Simulation summary

- CaCoGa4 [Pmma]: SG4 DOS within ~0.4 eV of EF 0.326 states/eV per atom
- Nb4AgAu11 [Cm], widely separated impurity pair: HSEsol DOS within ~0.4 eV of EF 0.461 states/eV per atom
- Zr2V3W [R-3m], neutral v_Zr center, simulation box of 24 atoms: HISS DOS within ~0.4 eV of EF 0.945 states/eV per atom
- La2Au3ZnGa4 [P-4m2], In substituting for Ga (site 1 of 3), 1 in 16: HISS DOS within ~0.4 eV of EF 0.343 states/eV per atom